[r2SCAN] GdZnSn2 in P4/nmm: formation energy = -0.5 eV per atom